{"formula": "H6InNO6P2", "sg": "P6_3mc, No. 186", "xc": "r2SCAN", "remark": "signs depend on the cell's orientation", "second-harmonic generation coefficient d33 [pm/V]": 0.23, "second-harmonic generation coefficient d31 [pm/V]": 0.06}
{"formula": "Cl5O6Si2Sm3", "sg": "C2/m, No. 12", "xc": "r2SCAN", "remark": "has imaginary modes", "maximum imaginary frequency in the phonon spectrum (given as negative) [cm^-1]": -99, "frequency of the highest phonon mode [cm^-1]": 1141, "highest LO phonon frequency at Γ [cm^-1]": 1141}
{"formula": "antiperovskite Mg3AsN", "sg": "Pm-3m", "xc": "r2SCAN", "formation energy relative to the convex hull [meV per atom]": 0.0, "cohesive energy [eV/atom]": 3.45, "calculated density [g/cc]": 3.62}
{"formula": "O7SbY3", "sg": "Cmcm, No. 63", "case": "O 1s level", "xc": "HSE06", "E_B referred to the valence-band maximum (VBM) [eV]": 526.78}
{"formula": "marcasite-type NiSe2", "sg": "Pnnm, No. 58", "case": "calculated at 600 K", "xc": "r2SCAN", "a-axis lattice thermal conductivity [W m⁻¹ K⁻¹]": 4.5, "LTC along the b-axis [W m⁻¹ K⁻¹]": 4.8, "lattice part of the thermal conductivity along c [W m⁻¹ K⁻¹]": 5.7}
{"formula": "LaRuSi", "sg": "P4/nmm, No. 129", "xc": "r2SCAN", "ω_p (E ∥ a) [eV]": 3.3, "ω_p (E ∥ c) [eV]": 3.9}
{"formula": "AsMnO6Zn", "sg": "P-31c, No. 163", "case": "calculated at 300 K", "xc": "r2SCAN+U", "cutoff frequency for 50% of the phonon heat transport [cm^-1]": 80, "cutoff frequency for 90% of the phonon heat transport [cm^-1]": 210}
{"formula": "Ba2HfO4", "sg": "I4/mmm, No. 139", "xc": "r2SCAN", "barium phonon band centre [cm^-1]": 103, "hafnium phonon band centre [cm^-1]": 166, "oxygen phonon band centre [cm^-1]": 348}
{"formula": "BiFeO6Sr2", "sg": "P2_1/c, No. 14", "xc": "r2SCAN+U and HSE06", "frequency of the most intense IR-active phonon [cm^-1]": 524, "band strength A of the most intense IR absorption [km/mol]": 1034, "total intensity of the IR-active modes [km/mol]": 9366, "highest polar LO phonon frequency [cm^-1]": 648}
{"formula": "AsCu3S4", "sg": "P-43m, No. 215", "case": "p-type conduction", "xc": "r2SCAN + SOC", "remark": "The undoped crystal's own electrons and holes change the coefficient by 10 μV/K or more up to 10²¹ per cm³ at 300 K, up to 10²¹ at 600 K and up to 10²¹ at 900 K, and the second set's often at heavier doping and lower temperature too. Those values hang on the overlap, and on giving electrons and holes the same relaxation time. r2SCAN can close a real gap. HSE06 gives these bands no gap", "thermoelectric power (TEP) at 600 K with doping of 1e+18 per cubic centimetre [μV K⁻¹]": 38, "thermoelectric power (TEP) at 600 K with doping of 1e+19 per cubic centimetre [μV K⁻¹]": 38, "thermoelectric power (TEP) at 600 K with doping of 1e+20 per cubic centimetre [μV K⁻¹]": 38, "thermoelectric power (TEP) at 600 K with doping of 1e+21 per cubic centimetre [μV K⁻¹]": 40}
{"formula": "BiCuOSe", "sg": "P4/nmm", "case": "electrons", "xc": "r2SCAN + SOC", "remark": "The undoped crystal's own electrons and holes change the coefficient by 10 μV/K or more up to 10¹⁸ per cm³ at 300 K, up to 10¹⁹ at 600 K and up to 10²⁰ at 900 K, and the second set's often at heavier doping and lower temperature too. Those values hang on the gap, and on giving electrons and holes the same relaxation time. r2SCAN usually makes a gap too narrow. HSE06 gives these bands a gap of 0.72 eV", "maximum PF/τ at 300 K with a Seebeck coefficient of at least 100 μV/K in magnitude [×10¹⁰ W/(m K² s)]": 2.7, "maximum PF/τ at 600 K with a Seebeck coefficient of at least 100 μV/K in magnitude [×10¹⁰ W/(m K² s)]": 13}
{"formula": "As2BaO6", "sg": "P-31m, No. 162", "xc": "r2SCAN", "volume per atom [A^3/atom]": 13.6}